Computed values

compound & case & theory & remark & ⁷¹Ga NMR quadrupolar coupling parameter C_Q [MHz] & EFG asymmetry parameter η \\
\hline
InGaZnO₄ in the amorphous state & Ga atom (bonded to 5 O; to 6 O without the defect; 3.97 Å from the defect) at an O vacancy (charge +2; the missing O was bonded to 1 In, 1 Ga and 1 Zn; nearest metals In at 2.1 Å, Zn at 2.2 Å, Ga at 2.4 Å, Zn at 2.9 Å and Zn at 3.0 Å) & r2SCAN meta-GGA & such values missed their lab check; a learned potential made the glass & 14.1 & 0.35 \\